Computed values

Within r²SCAN+rVV10, a surface Ru atom (bonded to O and 9 Ru, and to C and Cr of the adsorbate; 1.0 Å below the adsorbate-free surface's top heavy atom; one of 2 alike) beside reacted Cr(CO)6 (split into C5CrO5 (on Ru) and CO (on Ru)) on Ru(0001)-(2×2) with 0.25 ML of O in hcp sites (areal coverage of 0.99 per square nanometer) (remark: other products may be lower) is found to have an internuclear distance of the ruthenium-oxygen bond of 2.04 angstrom, a d_min(Ru–Ru) of 2.60 angstrom, a max. Ru-Ru bond distance of 2.84 angstrom, a length of the Ru-C bond to the adsorbed species of 2.32 angstrom and a length of the Ru-Cr bond to the adsorbed species of 2.70 angstrom.